Computed values

- Zn2Rh5Fe (I4/mmm): r2SCAN atomic volume 13.4 Å3/atom